At the r2SCAN level, Mo2FeB (Cmcm) shows a volume of 12.4 Å^3/atom.
At the r2SCAN+U level, Ba$_{2}$MoO$_{6}$Pd (Fm$\bar{3}$m, #225) shows a largest atomic magnetic moment of 1.23 μ_B, a saturation magnetization of 0.00 T and an E(lowest non-FM order) − E(FM) of -115 meV per magnetic atom.
At the r2SCAN+rVV10 level, Ca2AsN3 (Cmc21) shows a volume of 14.9 Å^3/atom.
At the LDA against the same mixture level, B$_{2}$CNi$_{2}$Pa (I4/mmm, #139) (compare: mixture) shows a LDA energy relative to the mixture of competing phases of -18 meV atom⁻¹.
According to HSE06, AgI$_{4}$K$_{3}$ (P$\bar{4}$2$_{1}$c, #114) has a calculated VBM–CBM gap of 4.18 eV.
At the r2SCAN level, FK$_{2}$MoO$_{3}$ (I4mm, #107) shows a ΔE$_{f}$ of -2.38 eV/atom.
According to DD-r2SCANH with spin-orbit coupling, ClF$_{2}$Y (Cmcm, #63) has a calculated VBM–CBM gap of 8.38 eV.
At the AFQMC on cohesion (with the RPA's size correction) level, Na2GaAlC2 (P-4m2) shows an AFQMC cohesive energy of 3.68 eV/atom and a relative correlation contribution to the cohesive energy of 43 %.